Computed values

trigonal HfSn2Te6 (P-3m1) (under biaxial strain of +2% in the (0001) plane) was studied in BEEF-vdW, where its density of electronic states g(E) within roughly 0.2 eV on either side of the Fermi level equals 0.385 states/eV per atom, its strain energy per atom equals 5.665 meV atom⁻¹ and its mean in-plane stress σ∥ (positive = tensile) equals 1.204 GPa.

Within B3PW91, trigonal TlMgYCl6 (P312) is found to have an atomic volume of 31.6 Å^3/atom.

Within DFT-PBEsol, cubic TaTiWMo (F-43m) is found to have a bulk modulus B of 224 GPa.

rhombohedral ZrNbAlGa3 (R3m) was studied in DFT-r2SCAN, where its atomic volume equals 16.2 Å^3/atom.

tetragonal CuZnHgBS4 (I-4) was studied in DFT-r2SCAN, where its enthalpy of formation equals -0.53 eV/atom.

Within r²SCAN+D3(BJ), hexagonal CuCN (copper(I) cyanide) (P6mm) (at the lattice parameters of AuCN) is found to have a mean nearest-neighbour distance of 1.432 Å.

rhombohedral Rb3AuC4N4 (R3c) was studied in r²SCAN+SOC, where its enthalpy of formation equals -0.28 eV/atom.

tetragonal W2Ga (I4/mcm) was studied in TM, where its atomic volume equals 15.2 Å^3/atom.

Within PBEsol+U+SOC, hexagonal MnO (manganese(II) oxide) (P63mc) (remark: not the ground state) is found to have a density of electronic states g(E) within roughly 0.2 eV on either side of the Fermi level of 0.041 states/eV per atom, a highest spin moment of any atom of 4.586 μB and a largest orbital moment magnitude on any atom of 0.001 μB. Experimentally, MnO (Fm-3m) has an ordered moment of 5 μB (for Mn, neutron diffraction).

Within SevenNet-l3i5 (machine-learned potential), trigonal HfNbGaC (P-3m1) is found to have an elastic constant C44 of 79.92 GPa, a Hill-averaged Poisson ratio of 0.317, a longitudinal acoustic velocity (polycrystalline average) of 5.090 km s⁻¹, a transverse sound velocity vt of the polycrystalline aggregate of 2.636 km s⁻¹ and an elastic-constant Debye temperature TD of 352.1 K.

Within DFT-HSE06, HfZr3Zn2 (P4mm) is found to have a density of electronic states g(E) within roughly 0.2 eV on either side of the Fermi level of 0.618 states/eV per atom.

Within MACE-MPA-0 (machine-learned potential), tetragonal ZrCoGe (P4/nmm) (remark: without LO-TO splitting) is found to have an ω_max(Γ) of 276 cm⁻¹.

rhombohedral TaW4 (R-3m) was studied in MACE-MPA-0 (machine-learned potential), where its lowest zone-center optical phonon frequency (negative if imaginary) equals 155.9 cm⁻¹.

Within rVV10, trigonal ZrNb2ReS8 (P3m1) is found to have an atomic volume of 20.4 Å^3/atom.

Within MS0, Sn2TeSe5S (Cm) is found to have a CBM effective mass of 0.45 m₀.

monoclinic Y7InO12 (Pm) was studied in SevenNet-0 (machine-learned potential), where its enthalpy of formation equals -3.20 eV/atom.